First-principles data

According to vdW-DF-cx, cubic MgHfNiZn (space group F4̄3m) (remark: doubtful: it includes the strain energy of another functional's geometry) has a formation energy of -0.2 eV per atom. According to DFT-r2SCAN, the (110) tetragonal Rh₃PtAl₄ surface (space group P4/mmm) (10.4-Å-thick slab) has a surface formation energy of 1.8 J m-2. At the DFT-r2SCAN level, the (101̄0) hexagonal Ti₂RuAl₃ surface (space group P6₃/mmc) (8.8-Å-thick slab) shows a work function φ of 4.0 eV. At the DFT-PBEsol level, tetragonal Nb₂IrPd (space group P4/mmm) shows a ΘD (elastic) of 377.6 K. At the r2SCAN+rVV10 level, orthorhombic InPbClI₂ (space group Cmcm) shows a lattice parameter a of 4.587 Å, a unit-cell parameter b of 14.89 Å, a c of 10.76 Å, a density of 5.521 g/cc, an average nearest-neighbour interatomic distance of 3.079 Å and an average spacing between neighboring layers of 7.448 Å. According to DFT-PBEsol, tetragonal LaCuAuGe₂ (space group I4̄m2) has a bulk modulus of 106 GPa. According to rVV10, the neutral sulfur vacancy (site 3 of 5) in trigonal Sn₄S₅Te₃ (space group P3m1) (36-atom cell, chemical potentials of the pure elements) has a defect formation enthalpy ΔHf of 1.8 eV. According to rVV10, trigonal NbW₃S₃Se₅ (space group P3m1) has an electronic density of states near the Fermi level (within about 0.4 eV) of 0.279 states/eV per atom. According to GAM, a neutral Hf vacancy (site 1 of 2) in ScIn2Hf4N7 (space group C2/m) (28-atom cell, from the pure elements) (remark: doubtful: it includes the strain energy of another functional's geometry) has a defect formation enthalpy ΔHf of 1.2 eV. According to DFT-PBEsol, trigonal RuIr₂Si₂ (space group P3̄m1) has a volume of 14 Å^3/atom. At the HISS level, the (110) cubic IrPdCuGa surface (space group F4̄3m) (6.3-Å-thick slab) shows a theoretical band gap of 0.0 eV. At the DFT-r2SCAN level, a cadmium-for-calcium substitution in hexagonal CaPd₃Au₂ (space group P6/mmm) (on 1 of 6 sublattice sites) (remark: doubtful) shows a substitution energy of 2.6 eV. According to DFT-PBEsol, the (101) surface of U2O2Te (space group I4/mmm) (3.7 Å film) has a surface formation energy of 1.1 J m-2. At the DFT-r2SCAN level, rhombohedral RuCo₂PtAl₄ (space group R3̄m) shows a lattice parameter a of 4.138 Å and a c of 20.30 Å. According to DFT-HSE06, Pd2Au7 (space group P-31m) has a theoretical band gap of 0.0 eV. At the HSEsol level, the (100) surface of EuRh2Ge2 (space group I4/mmm) (6.2 Å film) shows an electronic density of states near the Fermi level (within about 0.2 eV) of 0.493 states/eV per atom, a spin polarization near EF of 9.89 % and a maximum atom-resolved spin moment of 6.982 μB.